Simulation summary

When Zr substituting for Hf (next to 10 Hf and 2 Si) in Hf8Si (space group I4/mmm) (1 in 24) is calculated with optB86b-vdW, the near-Fermi-level density of states (DOS, window half-width ≈ 0.4 eV) is 1.020 states/eV per atom.

We ran DFT (PBEsol) on CrP (chromium(III) phosphide) (space group C2/c) and found that its near-Fermi-level density of states (DOS, window half-width ≈ 0.4 eV) is 0.829 states/eV per atom.